At the DD-r²SCANH with spin-orbit coupling level, Ba2NCl in R-3m shows a DD-r2SCANH minimum direct gap minus fundamental gap of 0.00 eV.
At the DD-r²SCANH with spin-orbit coupling level, Ba7Bi4O in C2/m shows a DD-r2SCANH minimum direct gap minus fundamental gap of 0.04 eV.
At the DD-r²SCANH with spin-orbit coupling level, monoclinic InGaO3 in C2/m shows a DD-r2SCANH minimum direct gap minus fundamental gap of 0.06 eV.
At the DD-r²SCANH with spin-orbit coupling level, MgGa2SiN4 in I-42m shows a DD-r2SCANH minimum direct gap minus fundamental gap of 0.18 eV.
At the DD-r²SCANH level, PrCuS2 in P21/c (remark: 4f levels left out) shows a DD-r2SCANH minimum direct gap minus fundamental gap of 0.00 eV.
According to DD-r²SCANH, Mg7SiN6 in Ibam has a DD-r2SCANH minimum direct gap minus fundamental gap of 0.17 eV.
At the DD-r²SCANH with spin-orbit coupling level, AgBiP2Se6 in R-3 shows a DD-r2SCANH minimum direct gap minus fundamental gap of 0.00 eV.
At the DD-r²SCANH with spin-orbit coupling level, RbLaW2O8 in C2/m shows a DD-r2SCANH minimum direct gap minus fundamental gap of 0.03 eV.